Formula  System  Method  Remark  Total mass-weighted distortion ΔQ (0/-1) [amu^½ Å]  ΔR_max between charge states 0 and -1 [angstrom]
AlN  defect pair of a Sc atom occupying an Al lattice site and a missing Al atom, spin-polarized, total moment 3 μB at charge state 0 and 2 μB at charge state -1  r²SCAN  the spin is unsure  1.53  0.16